zinc blende boron monoarsenide, titanium-on-boron substitution (Ti_B), overall spin moment 1 μB when the defect charge is 0, 2 μB when it is -1
functional: HISS
remark: such values missed their lab check
E_rel (q = 0, from the q = -1 geometry): 0.03 eV
HR factor, q = 0, starting at the q = -1 geometry: 1.0
ħΩ (charge 0, 0/-1 configuration coordinate): 29 meV
E_rel (q = -1, from the q = 0 geometry): 0.03 eV
HR factor, q = -1, starting at the q = 0 geometry: 1.0
ħΩ (charge -1, 0/-1 configuration coordinate): 29 meV